Pt7Ag5 (space group P2/m), Pd_Ag (next to 5 Ag and 7 Pt), 1 in 10 / DFT-PBEsol / ΔE_sub: -0.21 eV
rhombohedral double perovskite Ba2BiTaO6, Pd_Bi, 1 in 4 / DFT-HSE06 / largest on-site spin moment: 1.552 μB
VMn3Te8 (space group R-3m), two-dimensional crystal, 1 layer / r²SCAN+rVV10 / electronic density of states near the Fermi level (within about 0.2 eV): 0.440 states/eV per atom / DOS spin polarization near EF: 78.21 % / largest on-site spin moment: 3.603 μB
BaLaPd2P2 (space group C2/m) / DFT-r2SCAN / atomic volume: 22.7 Å3/atom
CoFe (space group P-6m2) / PBEsol+DMFT / largest screened d-shell local moment in the paramagnetic phase: 1.559 μB / largest instantaneous d-electron local moment: 2.296 μB
ScTaO4 (space group Pmn21), (100) surface, 5.9 Å film / HISS+SOC / calculated min. direct gap: 6.536 eV
MgPt2Al (100) surface (space group I4/mmm), 10.2 Å film / DFT-HSE06 (remark: doubtful: it includes the strain energy of another functional's geometry) / surface energy γ: 1.53 J m-2
BeZn4S3Te2 (space group R3m), (11-20) surface, 3.9 Å film / DFT-r2SCAN / ionisation energy: 6.07 eV